At the r2SCAN+rVV10 with HSE06 band edges level, S on Cd's site in Cd2SeS in P3m1 (site 1b at 1/3 2/3 0.48, in the growth that favours it most) shows a formation energy at the VBM for charge state +2 of 1.35 eV, a formation energy at the VBM for charge state +1 of 1.50 eV, a formation energy at the VBM for charge state 0 of 2.06 eV, a formation energy at the VBM for charge state -1 of 3.18 eV and a formation energy at the VBM for charge state -2 of 4.68 eV.
According to DFT-r2SCAN, AgTbAs2(100) surface in Pnma (outermost layer Tb, subsurface As) has an E_vac − E_F of 3.11 eV.
According to r2SCAN with HSE06 band edges, S on Zn's site in Zn5Se4S in R3m (site 3a at 0 0 0.6) has a (−2/−1) CTL above the VBM of 1.71 eV and a (−2/−1) CTL below the CBM of 0.74 eV.
According to PBE0, the v(Sc)–Mg(Sc) pair in C-type Sc2O3 (remark: Mg_Sc–v_Sc(+1) can rearrange into a lower defect; the host may rearrange around Mg_Sc–v_Sc(+1); the host may rearrange around v_Sc(+1)) has a binding energy (energy cost of separating the pair) for Mg(Sc) (q = 0) + v(Sc) (q = +1) → (Mg(Sc)–v(Sc)) (q = +1) of 0.97 eV.
According to DFT-r2SCAN, the (103) surface of DyNi2P2 in I4/mmm (ending in Ni over P) has an E_vac − E_F of 3.98 eV.
At the DFT-HSE06 level, the (100) surface of V2WO6 in P42/mnm (ending in 3 O over V2W, from the bulk band edges) shows an electron affinity of 5.11 eV.
At the r2SCAN+U level, V2O3(011) surface in Iba2 (outermost layer O, subsurface VO, O and 2 V, from the bulk band edges) shows an electron affinity of 3.35 eV.
According to DFT-r2SCAN, an isolated V solute atom in Al3Hf3C5 in P6_3/mmc (remark: it replaces Hf; with a chemical potential of -2.23 eV for the replaced atom) has a solution energy E_sol (elemental solute reference) of -0.17 eV.
At the DFT-HSE06 level, a randomly mixed alloy of Mo(S0.25Te0.75)2 in P6_3/mmc shows a calculated energy gap including spin-orbit interaction of 1.24 eV, a calculated minimum direct band gap of 1.67 eV and a calculated bowing constant of the band gap of 0.29 eV.
At the r2SCAN+rVV10 level, C22H18CuLu2N2O18(001) surface in P-1 (outermost layer H (out of HO), subsurface O (out of HO) and CO) shows a magnetic moment within the atomic spheres of the uppermost Cu atoms of 0.67 μ_B.
According to DFT-r2SCAN, Cu3N(100) surface in Pm-3m (outermost layer a half-occupied layer of Cu, subsurface Cu2N) has a surface relaxation Δz of the outer Cu atoms (relative to the slab center, outward positive) of -0.04 Å.
At the DFT-r2SCAN level, Zr2S(110) surface in Pnnm (outermost layer Zr, subsurface Zr and Zr) shows an E_vac − E_F of 3.43 eV.
At the r2SCAN with HSE06 band edges level, Zr(Y) in Ga5Y3O12 in Ia-3d (remark: further charges may be stable) shows a number of unpaired electrons (q = +1) of 0.00 and a number of unpaired electrons (q = 0) of 1.
At the r2SCAN with HSE06 band edges level, Cr on Mg's site in MgZn3Se4 in P-43m shows a PL band width W(300 K) for electron capture by the +1 state of 0.31 eV.
According to r2SCAN with HSE06 band edges, N on O's site in MgCdO2 in R3m (site 3a at 0 0 0.89, in the growth that favours it most) has a formation energy at the VBM for charge state +1 of 2.50 eV, a formation energy at the VBM for charge state 0 of 3.41 eV and a formation energy at the VBM for charge state -1 of 5.39 eV.
According to r2SCAN with HSE06 band edges, v(Ge) in double perovskite MgLa2GeO6 (remark: further charges may be stable) has a number of unpaired electrons (q = -4) of 0.00.